Compound & Case & Method & Remark & Calculated mean energy of the majority-spin In s level in the gap above the valence band edge [eV] & Calculated bottom of the In s in-gap level in the majority-spin channel, referenced to the valence band maximum [eV] & Calculated upper edge of the majority-spin indium s level in the band gap above the valence-band maximum [eV] & Majority-spin in-gap In s level occupation [%] & In-projected weight of the majority-spin In s level within the bandgap [%] \\
\hline
cubic ZnS (F-43m) with In on 3.12% of the Zn sites (8.0×10²⁰ cm⁻³) & periodic array of neutral dopants, at the undoped r2SCAN lattice, no spin-orbit coupling & LAK on r2SCAN geometries & not checked against measurements & 2.68 & 2.53 & 2.72 & 100 & 43 \\